Calculated properties

GaF3(01-12) with one added GaF3 unit, reaction Ga(acac)3* → Ga(acac)3(g) at the added Ga atom (originally bonded to 6 F), 2.01 nm² cell | HSE06-D3(BJ)//r2SCAN+rVV10 (remark: not checked against measurements; a state may be metastable; crowded by its periodic images) | etch product desorption energy: 2.40 eV
LiF(100) facet, reaction Li* + F* → Li vacancy + LiF(g) at a top Li atom (originally bonded to 5 F), 1.18 nm² cell | RPBE//r2SCAN+rVV10 (remark: not checked against measurements) | etch product desorption energy: 3.25 eV